compound	space group	system	functional	remark	result
NiSi	Pnma, orthorhombic	antisite disorder, degree of long-range order η = 0.90, 1 for perfect order, 0 for a random alloy, no lattice vibrations, isotropic average	r²SCAN + Kubo-Greenwood on PBEsol geometries	not checked against measurements	residual resistivity ρ0 61.1 μΩ·cm
RhAl	Pm-3m	randomly placed Cl atoms on Rh sites, 2.8 per 100 lattice sites, or 6% of the Rh sites, atoms at rest, averaged over directions	LDA + Kubo-Greenwood on PBEsol geometries	not checked against measurements; many defects may have changed form on relaxing	residual resistivity ρ0 143 μΩ·cm; specific residual resistivity of the defects ρ0/c 51 μΩ cm per % of sites
IrAl	Pm-3m, cubic	randomly placed Ir vacancies, concentration 6% on the iridium sublattice, 2.8 per 100 sites overall, frozen ions, orientationally averaged	r²SCAN + Kubo-Greenwood on PBEsol geometries	not checked against measurements; over 15% unsure, as the sampled cells differ; the extrapolation to zero broadening is over 20% unsure; spin-orbit coupling, which is left out, would probably raise it	residual resistivity ρ0 25.1 μΩ·cm; specific residual resistivity of the defects ρ0/c 8.9 μΩ cm per % of sites
WSi2	I4/mmm, tetragonal	randomly placed interstitial N atoms, N_defects/N_sites = 3.2/100, static ions, directional average	PBEsol + Kubo-Greenwood	not checked against measurements; over 15% unsure, as the sampled cells differ; the extrapolation to zero broadening is over 20% unsure; the cells have too few levels near the Fermi level for a sure extrapolation; the host has few or slow carriers, so it may be off severalfold	residual resistivity ρ0 227 μΩ·cm; specific residual resistivity of the defects ρ0/c 72 μΩ cm per % of sites
FeSi2	P4/mmm, tetragonal	randomly placed Fe atoms on Si sites, Mott two-current model, 6.2 in every 100 lattice sites, equivalent to 9% of Si sites, spins initialized ferromagnetically, lattice vibrations neglected, direction-averaged	PBEsol + Kubo-Greenwood	not checked against measurements; spin mixing could raise it; the true value may be far higher, owing to localization; the host has few or slow carriers, so it may be off severalfold; functionals differ widely on it	residual resistivity ρ0 299 μΩ·cm; specific residual resistivity of the defects ρ0/c 48 μΩ cm per % of sites
ScAl	Pm-3m, cubic	randomly placed Al atoms on Sc sites, concentration 12% on the scandium sublattice, 6.1 per 100 sites overall, frozen ions, orientationally averaged	LDA + Kubo-Greenwood on PBEsol geometries	not checked against measurements; many defects may have changed form on relaxing; a cell changed shape, which a film might not allow	residual resistivity ρ0 121 μΩ·cm; specific residual resistivity of the defects ρ0/c 20 μΩ cm per % of sites
Al3Ir	P63/mmc	randomly placed Al vacancies, 6.2 per 100 lattice sites, or 8% of the Al sites, atoms at rest, averaged over directions	r²SCAN + Kubo-Greenwood on PBEsol geometries	not checked against measurements; over 15% unsure, as the sampled cells differ; the perfect host distorts too	residual resistivity ρ0 90.8 μΩ·cm; specific residual resistivity of the defects ρ0/c 15 μΩ cm per % of sites
Al3Nb	I4/mmm, tetragonal	randomly placed Al atoms on Nb sites, tetragonal D022, Nb-site defect fraction 48%, equivalent to 12.0 in every 100 lattice sites, static atoms, orientationally averaged	LDA + Kubo-Greenwood on PBEsol geometries	not checked against measurements; unreliable and perhaps mostly an artifact, as the method gives even the perfect crystal a sizable resistivity; the host has few or slow carriers, so it may be off severalfold; a cell changed shape, which a film might not allow	residual resistivity ρ0 116 μΩ·cm; specific residual resistivity of the defects ρ0/c 9.7 μΩ cm per % of sites